- NaAlSe2 (space group I-42d): MS2 computed Eg 3.4 eV
- Eu-Ag compound EuAg5 (space group F-43m): HSE (remark: without LO-TO splitting) highest phonon wavenumber at q = 0 (without LO–TO splitting) 207 cm⁻¹